DFT results

Within ωB97X-D3(BJ), the gas-phase protolysis NbCl5 + HBr → NbBrCl4 + HCl is found to have a reaction entropy ΔS_r (298 K, 1 bar) of 7.6 J/(mol K) and a zero-point vibrational energy contribution to the heat of reaction of 0.6 kJ mol⁻¹.